Simulation summary

## monoclinic ZrO2 (P21/c), N on O's site next to Nb on Zr's site, charge +1, spin 1/2, on the O site with 3 Zr at a mean 2.09 Å, about C1 symmetry, nucleus: O with 1 Nb at 1.91 Å and 2 Zr at 2.18 to 2.26 Å, 2.66 Å from the atom with the most spin
PBEsol on HSE06 geometries results
remark: this charge is never the stable one
¹⁷O isotropic hyperfine coupling constant: -11.3 MHz
electron–nuclear dipolar coupling constant T for ¹⁷O (A∥ = A_iso + 2T): -12.8 MHz
spin-up minus spin-down electron count in the atom's Voronoi cell: 0.082 electrons

## monoclinic HfO2 (P21/c), Si on Hf's site next to Y on Hf's site, charge 0, spin 1/2, about C1 symmetry, nucleus: O with 3 Hf at 2.12 to 2.16 Å and 1 O at 2.13 Å, with the most spin
DD-PBE0 on HSE06 geometries results
remark: a lower, rearranged state exists
¹⁷O isotropic hyperfine coupling constant: -72.6 MHz
electron–nuclear dipolar coupling constant T for ¹⁷O (A∥ = A_iso + 2T): -81.5 MHz
electric quadrupole interaction constant eQV_zz/h of O-17: -7.02 MHz
spin-up minus spin-down electron count in the atom's Voronoi cell: 0.496 electrons

## theta-Al₂O₃, Hf-vacancy pair (Hf_Al–V_Al), charge -1, spin 1/2, on the Al site with 4 O at a mean 1.77 Å and the Al site with 6 O at a mean 1.93 Å, about Cs symmetry, nucleus: O with 4 Al at 1.80 to 2.07 Å, 2.62 Å from the atom with the most spin, mean of 2 alike
HSE06 hybrid DFT results
¹⁷O isotropic hyperfine coupling constant: -6.98 MHz
electron–nuclear dipolar coupling constant T for ¹⁷O (A∥ = A_iso + 2T): -5.82 MHz
electric quadrupole interaction constant eQV_zz/h of O-17: -0.97 MHz
quadrupolar asymmetry parameter η_Q: 0.65
spin-up minus spin-down electron count in the atom's Voronoi cell: 0.030 electrons
s-projected spin magnetization within the atom's PAW sphere: 0.001 electrons